Task: estimate the ωB97M-V with measured sublimation enthalpies result for the reaction Ru(acac)3(g) + 3/2 SiH4(g) → Ru(s) + 3/2 SiH3OC(CH3)(CHC(CH3)(O))(g) + 3 C2H4(g) + 3/2 CO2(g) (acac: acetylacetonate) (remark: this method missed its lab check).
Answer: enthalpy change of the reaction at 298 K -0.03 eV

Task: estimate the ωB97M-V with measured sublimation enthalpies and rev-vdW-DF2's formation energy of the solid result for the reaction Co(tmeda)Cl2(g) + 8 SiH2Cl2(g) → CoSi2(s) + tmeda(g) + 6 SiHCl3(g) + 5 H2(g) (tmeda: tetramethylethylenediamine) (remark: this method missed its lab check).
Answer: enthalpy change of the reaction at 298 K -2.24 eV

Task: estimate the ωB97M-V with measured sublimation enthalpies result for the reaction Ir(MeCp)(chd)(g) → Ir(s) + chd(g) + cyclo[C(CH2)CHCHCHCH](g) + 1/2 H2(g) (chd: 1,3-cyclohexadiene) (remark: this method missed its lab check).
Answer: enthalpy change of the reaction at 298 K 1.12 eV

Q: What does ωB97M(2) with measured sublimation enthalpies give for the reaction RhCl(PF3)2(g) + 1/6 Al(CH3)3(g) → Rh(s) + 1/6 AlCl3(g) + 2 PF3(g) + 1/2 CH3Cl(g) (remark: the same calculation in ωB97M-V missed its lab check)?
A: The enthalpy change of the reaction at 298 K is -0.57 eV.

Task: estimate the ωB97M-V with measured sublimation enthalpies and rev-vdW-DF2's formation energy of the solid result for the reaction IrCp(CO)2(g) + AlI3(g) + 1/2 H2(g) → IrAl(s) + CpH(g) + 2 CO(g) + 3/2 I2(g) (remark: this method missed its lab check).
Answer: enthalpy change of the reaction at 298 K 1.95 eV

Q: What does ωB97M(2) with measured sublimation enthalpies and rev-vdW-DF2's formation energy of the solid give for the reaction 2 AlH3(N(CH3)3)(g) + Rh(CH2CHCH2)(CO)2(g) → RhAl(s) + AlH2(CH2CHCH2)(g) + 2 N(CH3)3(g) + 2 CO(g) + 2 H2(g) (remark: the same calculation in ωB97M-V missed its lab check)?
A: The enthalpy change of the reaction at 298 K is -0.40 eV.

Task: estimate the ωB97M(2) with measured sublimation enthalpies and rev-vdW-DF2's formation energy of the solid result for the reaction W(C6H6)2(g) + Si2H6(g) → WSi2(s) + 6 C2H2(g) + 3 H2(g) (remark: the same calculation in ωB97M-V missed its lab check).
Answer: enthalpy change of the reaction at 298 K 9.63 eV

Q: What does CCSD(T) with measured sublimation enthalpies give for the reaction MoO2Br2(g) + 3 SiH4(g) → Mo(s) + SiBr2(g) + 2 SiO(g) + 6 H2(g)?
A: The enthalpy change of the reaction at 298 K is 1.99 eV.

Q: What does ωB97M-V with measured sublimation enthalpies and rev-vdW-DF2's formation energy of the solid give for the reaction Ni(EtCp)2(g) + 2 SiH3N(CH3)2(g) → NiSi2(s) + 2 cyclo[C(CCH2)CHCHCHCH](g) + 2 CH3NCH2(g) + 7 H2(g) (remark: this method missed its lab check)?
A: The enthalpy change of the reaction at 298 K is 6.68 eV.

Task: estimate the ωB97M(2) with measured sublimation enthalpies and rev-vdW-DF2's formation energy of the solid result for the reaction 5/2 [AlCl3]2(g) + TiF4(g) + 7/2 H2(g) → TiAl(s) + 4 AlCl2F(g) + 7 HCl(g) (remark: the same calculation in ωB97M-V missed its lab check).
Answer: enthalpy change of the reaction at 298 K 9.73 eV

Task: estimate the ωB97M-V with measured sublimation enthalpies and rev-vdW-DF2's formation energy of the solid result for the reaction 2 Ir(C2H4)2Cp(g) + 9 AlH3(N(CH3)3)(g) → Ir2Al9(s) + 2 CpH(g) + 9 N(CH3)3(g) + 4 C2H4(g) + 25/2 H2(g) (remark: this method missed its lab check).
Answer: enthalpy change of the reaction at 298 K -3.97 eV

Q: What does CCSD(T) with measured sublimation enthalpies and rev-vdW-DF2's formation energy of the solid give for the reaction 3 Ir(Me-amd)(CO)2(g) + 5/2 Si2H6(g) → Ir3Si5(s) + 3 CH3CHNCH3(g) + 3 HCN(g) + 6 CO(g) + 9 H2(g) (Me-amd: N,N'-dimethylacetamidinate)?
A: The enthalpy change of the reaction at 298 K is -0.12 eV.

Task: estimate the ωB97M-V with measured sublimation enthalpies and rev-vdW-DF2's formation energy of the solid result for the reaction 2 Ni(acac)2(g) + 8 Al(CH3)2Cl(g) → Ni2Al3(s) + 4 Al(acac)Cl2(g) + Al(CH3)3(g) + 13 CH3(g) (acac: acetylacetonate) (remark: this method missed its lab check).
Answer: enthalpy change of the reaction at 298 K 10.46 eV

Q: What does ωB97M-V with measured sublimation enthalpies and rev-vdW-DF2's formation energy of the solid give for the reaction Cu(acac)2(g) + 7/2 [AlH(CH3)2]2(g) → CuAl(s) + Al(acac)(CH3)2(g) + AlH2(acac)(g) + 4 Al(CH3)3(g) + 5/2 H2(g) (acac: acetylacetonate) (remark: this method missed its lab check)?
A: The enthalpy change of the reaction at 298 K is -2.59 eV.

Q: What does ωB97M(2) with measured sublimation enthalpies and rev-vdW-DF2's formation energy of the solid give for the reaction Ti(C6H6)2(g) + 3 AlH3(N(CH3)3)(g) → Al3Ti(s) + C6H6(g) + 3 N(CH3)3(g) + 9/4 C2H4(g) + 3/2 CH4(g) (remark: the same calculation in ωB97M-V missed its lab check)?
A: The enthalpy change of the reaction at 298 K is -1.96 eV.

Q: What does ωB97M-V with measured sublimation enthalpies and rev-vdW-DF2's formation energy of the solid give for the reaction MoOCl4(g) + 5/2 Si2H6(g) → MoSi2(s) + 2 SiCl2(g) + SiO(g) + 15/2 H2(g) (remark: this method missed its lab check)?
A: The enthalpy change of the reaction at 298 K is -2.48 eV.

Q: What does ωB97M-V with measured sublimation enthalpies and rev-vdW-DF2's formation energy of the solid give for the reaction 2 Ru(acac)3(g) + 15 H2(g) + 3 SiH4(g) → Ru2Si3(s) + 15 C2H4(g) + 12 H2O(g) (acac: acetylacetonate) (remark: this method missed its lab check)?
A: The enthalpy change of the reaction at 298 K is -3.67 eV.

Task: estimate the CCSD(T) with measured sublimation enthalpies and rev-vdW-DF2's formation energy of the solid result for the reaction TaCl5(g) + 13/2 Si2Cl6(g) → TaSi2(s) + 11 SiCl4(g).
Answer: enthalpy change of the reaction at 298 K -3.13 eV

Task: estimate the ωB97M(2) with measured sublimation enthalpies and rev-vdW-DF2's formation energy of the solid result for the reaction Nb(N(CH3)2)5(g) + 2 SiH4(g) → NbSi2(s) + 5 HCN(g) + 13/2 H2(g) + 5 CH4(g) (remark: the same calculation in ωB97M-V missed its lab check).
Answer: enthalpy change of the reaction at 298 K 2.31 eV